We ran transition-state theory on rev-vdW-DF2//r2SCAN+rVV10 on the reaction Hf(MeCp)2Me(OMe) → Hf(MeCp)2(OMe)* + Me* (Hf(MeCp)2Me(OMe) = methoxo(methyl)bis(methylcyclopentadienyl)hafnium) on F-terminated amorphous HfO2 (6.7 F nm⁻²) (A = 1.19 nm², P = 10 Pa) (remark: this method missed its lab check on sticking probabilities; a lower path may exist; crowded by its periodic images; one patch of a glass that a learned potential made; the product can fall back, so it assumes a further step that takes 1 s; the slab has a lower form) and found that its log10 of the net turnover frequency in s⁻¹ at 150 °C, neglecting competing reactions is -4.8, its log10 of the net turnover frequency in s⁻¹ at 250 °C, neglecting competing reactions is -6.3, its log10 of the net turnover frequency in s⁻¹ at 350 °C, neglecting competing reactions is -7.9 and its log10 of the net turnover frequency in s⁻¹ at 450 °C, neglecting competing reactions is -9.0.